Calculated properties

According to PBEsol, SrPbTeO6 [P312] has an orientationally averaged effective hole mass (harmonic average) of 4.253 m_0, a G_Hill of 38.64 GPa, a Young's modulus (Voigt–Reuss–Hill average) of 100.8 GPa, an elastic tensor component C11 of 186.6 GPa and an elastic tensor component C12 of 99.69 GPa.
At the r²SCAN level, tetragonal SnGe4C [I-4m2] (ε_biax = +0.75% in the (001) plane) shows a mean atomic volume of 20.8 Å3/atom.
According to rSCAN, cubic Ti3Si [Pm-3m] has a calculated bandgap energy of 0.00 eV.
At the r²SCAN level, tetragonal Au4Cr [I4/m] (remark: not the ground state) shows a mass density of 16.29 g/cm^3, an avg. NN distance r_NN of 2.866 Å, a unit cell dimension a of 6.488 Å, a unit-cell parameter c of 4.067 Å and an avg. NN distance at the Au site (14 neighbors) of 3.063 Å.